Computed values

Compound  Space group  System  Theory  Remark  Result
Mg5Pd  P4/mmm  (101) surface, 12.4 Å film  PBEsol  -  density of states within about 0.2 eV of the Fermi level 0.392 states/eV per atom
Po  Pm-3m  (311) surface, 11.9 Å film  SOGGA  -  density of states within about 0.2 eV of the Fermi level 0.505 states/eV per atom
Ti2W3  -  (0001) film, about 9 Å thick ({111} on the underlying cubic axes)  v2-sregTM  -  density of states within about 0.2 eV of the Fermi level 1.265 states/eV per atom
BiGa<sub>4</sub>In  No. 191  (11-20) face, 9.5 Å film  vdW-DF3-opt2  doubtful  density of states within about 0.2 eV of the Fermi level 0.381 states/eV per atom
Zn<sub>3</sub>Sr  No. 59  -  HSE06  -  density of states within about 0.2 eV of the Fermi level 0.341 states/eV per atom
Pt<sub>2</sub>Rh<sub>7</sub>  No. 162  (10-10) face, 8.1 Å film  PBEsol  -  density of states within about 0.2 eV of the Fermi level 1.789 states/eV per atom
Sc<sub>2</sub>BaAs<sub>2</sub>  No. 139  (101) face, 12.5 Å film  r2SCAN  -  density of states within about 0.2 eV of the Fermi level 1.030 states/eV per atom
LaIrGeN  -  (100) film, about 10 Å thick (on the ordered crystal's own axes), with Ru for the outermost Ir  PBEsol  -  density of states within about 0.2 eV of the Fermi level 0.484 states/eV per atom
Hf<sub>4</sub>S  No. 13  (001) face, 11.4 Å film  PBEsol  -  density of states within about 0.2 eV of the Fermi level 1.021 states/eV per atom
Hf2N  P-3m1  (10-10) surface, 8.3 Å film  r2SCAN+SOC  -  density of states within about 0.2 eV of the Fermi level 1.030 states/eV per atom
Sn<sub>2</sub>Al<sub>2</sub>GaRhSc<sub>3</sub>  No. 38  (010) face, 12.0 Å film  SG4  -  density of states within about 0.2 eV of the Fermi level 0.502 states/eV per atom
Sn<sub>4</sub>AuSb  No. 15  (110) face, 11.4 Å film  PBEsol  -  density of states within about 0.2 eV of the Fermi level 0.461 states/eV per atom
Ni3In4  C2/m  (110) surface, 3.9 Å film  PBEsol  doubtful  density of states within about 0.2 eV of the Fermi level 0.714 states/eV per atom
AlAuTi  No. 107  (100) face, 8.8 Å film  HSE06  -  density of states within about 0.2 eV of the Fermi level 0.487 states/eV per atom
anti-CdCl2-type Y<sub>2</sub>C  -  (11-20) face, 7.1 Å film  LDA  -  density of states within about 0.2 eV of the Fermi level 0.930 states/eV per atom
PdTiP  -  film, in (001) orientation,, about 11 Å thick (on the ordered crystal's own axes), with Zr for the outermost Ti  HSE06  -  density of states within about 0.2 eV of the Fermi level 0.515 states/eV per atom
Sc2Ag3  I4/mmm  (110) surface, 7.4 Å film  PBEsol  -  density of states within about 0.2 eV of the Fermi level 0.977 states/eV per atom
NiCoBaP<sub>2</sub>  No. 119  (100) face, 5.7 Å film  PBEsol  -  density of states within about 0.2 eV of the Fermi level 0.441 states/eV per atom
CuPtW  No. 129  (100) face, 5.5 Å film  r2SCAN  -  density of states within about 0.2 eV of the Fermi level 0.586 states/eV per atom
SrN  C2/m  -  MS1  -  density of states within about 0.2 eV of the Fermi level 0.476 states/eV per atom
Ni<sub>4</sub>PtFeMn<sub>4</sub>  No. 99  (110) face, 8.2 Å film  r2SCAN  -  density of states within about 0.2 eV of the Fermi level 0.604 states/eV per atom; spin polarisation near the Fermi level -42.52 %; largest spin moment on one atom 4.045 μB
bcc V  -  (0001) face, 10.6 Å film  HSE06  -  density of states within about 0.2 eV of the Fermi level 0.952 states/eV per atom
Zr<sub>3</sub>C<sub>2</sub>O  No. 12  (010) face, 14.7 Å film  HSE06  -  density of states within about 0.2 eV of the Fermi level 0.268 states/eV per atom
Ru<sub>2</sub>CeP<sub>2</sub>  No. 139  (100) face, 4.0 Å film  BLYP  -  density of states within about 0.2 eV of the Fermi level 1.363 states/eV per atom
K2NiF4-type VSr<sub>2</sub>O<sub>4</sub>  -  -  PBEsol  -  density of states within about 0.2 eV of the Fermi level 0.324 states/eV per atom; spin polarisation near the Fermi level 82.46 %; largest spin moment on one atom 0.632 μB
Pt<sub>2</sub>HfScSr  -  film, in (100) orientation,, about 9 Å thick, with Ni for the outermost Pt  PBEsol  -  density of states within about 0.2 eV of the Fermi level 1.075 states/eV per atom; spin polarisation near the Fermi level 4.40 %; largest spin moment on one atom 0.089 μB
Co<sub>3</sub>Hf<sub>2</sub>Ge  No. 194  (10-10) face, 12.9 Å film  r2SCAN  -  density of states within about 0.2 eV of the Fermi level 0.860 states/eV per atom
CuMg<sub>5</sub>  No. 189  (10-10) face, 13.8 Å film  r2SCAN  doubtful  density of states within about 0.2 eV of the Fermi level 0.379 states/eV per atom
TcNa<sub>2</sub>I<sub>6</sub>  No. 148  -  HSE06  doubtful: the cells may be in different spin or electronic states, so their differences needn't come from the stated change  density of states within about 0.2 eV of the Fermi level 1.041 states/eV per atom
Pt<sub>4</sub>Si  No. 129  (100) face, 7.9 Å film  HSE06  doubtful  density of states within about 0.2 eV of the Fermi level 0.383 states/eV per atom
Ti2PtNi2  P4/mbm  -  HISS  -  density of states within about 0.2 eV of the Fermi level 0.304 states/eV per atom
CuRh<sub>4</sub>Hf<sub>5</sub>  No. 123  (110) face, 4.6 Å film  optB88-vdW  doubtful  density of states within about 0.2 eV of the Fermi level 0.731 states/eV per atom